Calculated properties

DFT-r2SCAN predicts that melt-quenched amorphous SiB:H (48 at.% Si, 29 at.% B and 23 at.% H, 2.258 g/cc) (remark: a learned potential made the glass) has a static dielectric constant of 16.9.